Compound	Space group	Method	Cell volume per atom [Å³ per atom]
C$_2$Hf$_3$Zn	No. 194	r2SCAN	15
Cu$_6$F$_{19}$Sr$_4$	No. 197	r2SCAN	13